Crystal  System  Method  Remark  Result
gas-phase conversion of MoOCl3 to MoO(N(CH3)2)Cl2 by SiH3N(CH3)2 with SiH3Cl as the byproduct  -  ωB97M-V//ωB97X-D3(BJ)  not checked against measurements  molar reaction enthalpy Δ_rH at T = 298 K -45.1 kJ mol⁻¹; ΔG_rxn (100 °C, 1 bar) -36.1 kJ mol⁻¹; ΔG_rxn (200 °C, 1 bar) -33.7 kJ mol⁻¹; ΔG_rxn (300 °C, 1 bar) -31.3 kJ mol⁻¹; ΔG_rxn (400 °C, 1 bar) -28.8 kJ mol⁻¹
gas-phase reaction Al(N(CH3)2)2(dmap) → Al(N(CH3)2)(dmap) + N(CH3)2  dmap: 1-dimethylamino-2-propoxide  r2SCAN+rVV10//PBE0-D3(BJ)  not checked against measurements  enthalpy change for the reaction at 298 K 364.5 kJ mol⁻¹
gas-phase reaction Al(acac)3 + H2O → Al(OH)(acac)2 + Hacac  acac: acetylacetonato  ωB97M-V//PBE0-D3(BJ)  not checked against measurements  ΔH(298 K) of reaction 83.9 kJ mol⁻¹; free energy change ΔG for the reaction at 298 K, 1 bar 63 kJ mol⁻¹; free energy change ΔG for the reaction at 500 K, 1 bar 48 kJ mol⁻¹; free energy change ΔG for the reaction at 700 K, 1 bar 33 kJ mol⁻¹
the gas-phase reaction MoCl3 → MoCl2 + Cl  -  CCSD(T)//PBE0-D3(BJ)  -  enthalpy change for the reaction at 298 K 378.0 kJ mol⁻¹
vapor-phase abstraction reaction of SiH4 with bromine atoms producing SiH3 and HBr  -  CCSD(T)//ωB97X-D3(BJ)  -  molar reaction enthalpy Δ_rH at T = 298 K 18.3 kJ mol⁻¹
gas-phase reaction Al(C2H5)2(CH3O) → Al(C2H5)(CH3O)(CH2) + CH3  -  rev-vdW-DF2//PBE0-D3(BJ)  not checked against measurements  enthalpy change for the reaction at 298 K 341.6 kJ mol⁻¹
gas-phase reaction Si(nPr)(OMe)3 + H2O → Si(nPr)(OH)(OMe)2 + MeOH  -  PBE0-D3(BJ)  not checked against measurements  ΔH(298 K) of reaction 0.6 kJ mol⁻¹; reaction entropy change at 298 K, 1 bar 15 J/(mol K)
gas-phase reaction CHCNH2 → CHCNH + H  -  r2SCAN+rVV10//PBE0-D3(BJ)  -  enthalpy change for the reaction at 298 K 326.5 kJ mol⁻¹